DFT results

Task: estimate the r2SCAN+SOC result for BaSi<sub>2</sub> (barium silicide) (No. 191).
Answer: density of electronic states g(E) within roughly 0.2 eV on either side of the Fermi level 0.564 states/eV per atom